When Cdᵢ in diamond cubic Si (charge +1, spin 1/2, about Td symmetry, nucleus: Si with 4 Si at 2.35 to 2.36 Å, 4.72 Å from the atom with the most spin, mean of 4 alike) is calculated with HSE06 (remark: this charge is never the stable one; probably depends on the cell's size; the isotropic part lacks core polarization), the ²⁹Si principal hyperfine coupling constant (smallest in magnitude) is -17.5 MHz, the ²⁹Si A-tensor principal component of second-largest magnitude is -17.5 MHz and the largest-magnitude principal component of A(²⁹Si) is -18.3 MHz.